{"compound": "MnPd6Pt", "space_group": "Fm-3m", "method": "r²SCAN", "magnetisation μ0M [T]": 0.65, "spin polarisation P(EF) [%]": -52}
{"compound": "La2PtSi2", "space_group": "C2/m", "method": "r²SCAN", "magnetisation μ0M [T]": 0.027, "spin polarisation P(EF) [%]": 48}
{"compound": "Ra2CaPtO6", "space_group": "Fm-3m", "method": "r²SCAN", "magnetisation μ0M [T]": 0.15, "spin polarisation P(EF) [%]": -100}
{"compound": "La5Ge2Te", "space_group": "I4/mcm", "method": "r²SCAN", "magnetisation μ0M [T]": 0.13, "spin polarisation P(EF) [%]": 17}
{"compound": "RbHgNpTe3", "space_group": "Cmcm", "method": "r2SCAN+rVV10", "magnetisation μ0M [T]": 0.22}
{"compound": "TiNiPd2Pt2", "space_group": "Pmc2_1", "method": "r²SCAN", "magnetisation μ0M [T]": 0.067, "spin polarisation P(EF) [%]": -38}
{"compound": "Ca5Mg4In4", "space_group": "I4/m", "method": "r²SCAN", "magnetisation μ0M [T]": 0.008, "spin polarisation P(EF) [%]": 16}
{"compound": "Eu2CrSnO6", "space_group": "Fm-3m", "method": "r2SCAN+U", "magnetisation μ0M [T]": 1.52, "spin polarisation P(EF) [%]": 100}
{"compound": "Hg2In3TiCl6", "space_group": "C2/m", "method": "r2SCAN+U+rVV10", "magnetisation μ0M [T]": 0.034}
{"compound": "K2NiZr2F12·6H2O", "space_group": "P2_1/c", "method": "r2SCAN+U", "magnetisation μ0M [T]": 0.061}
{"compound": "EuSnI4", "space_group": "C2/m", "method": "r2SCAN+rVV10", "magnetisation μ0M [T]": 0.32}
{"compound": "CaYSc2", "space_group": "P4mm", "method": "r²SCAN", "magnetisation μ0M [T]": 0.001, "spin polarisation P(EF) [%]": -4}
{"compound": "YMg3Ni7Rh", "space_group": "R3m", "method": "r²SCAN", "magnetisation μ0M [T]": 0.16, "spin polarisation P(EF) [%]": -27}
{"compound": "Sc2ZrCo5B2", "space_group": "P4/mbm", "method": "r²SCAN", "magnetisation μ0M [T]": 0.028, "spin polarisation P(EF) [%]": 14}
{"compound": "BiCrBr6", "space_group": "C2", "method": "r2SCAN+U+rVV10", "magnetisation μ0M [T]": 0.14}
{"compound": "MgMnPt6", "space_group": "P4/mmm", "method": "r²SCAN", "magnetisation μ0M [T]": 0.42, "spin polarisation P(EF) [%]": 8}
{"compound": "ScAl", "space_group": "Pbcm", "method": "r²SCAN", "magnetisation μ0M [T]": 0.067, "spin polarisation P(EF) [%]": 14}
{"compound": "Pb2MgPuO6", "space_group": "P2_1/c", "method": "r2SCAN+U", "magnetisation μ0M [T]": 0.17}
{"compound": "Lu6Co30P19", "space_group": "P-6", "method": "r²SCAN", "magnetisation μ0M [T]": 0.16, "spin polarisation P(EF) [%]": 25}
{"compound": "Tl2AcPu3O12", "space_group": "C2/m", "method": "r2SCAN+U", "magnetisation μ0M [T]": 0.038}
{"compound": "Co2Sn3", "space_group": "R-3c", "method": "r²SCAN", "magnetisation μ0M [T]": 0.20, "spin polarisation P(EF) [%]": 10}
{"compound": "Fe6GeSi", "space_group": "P4/mmm", "method": "r²SCAN", "magnetisation μ0M [T]": 1.78, "spin polarisation P(EF) [%]": -49}
{"compound": "AgCu2RuF8", "space_group": "P-1", "method": "r²SCAN", "magnetisation μ0M [T]": 0.22}
{"compound": "Li8AmO6", "space_group": "R-3", "method": "r²SCAN", "magnetisation μ0M [T]": 0.41}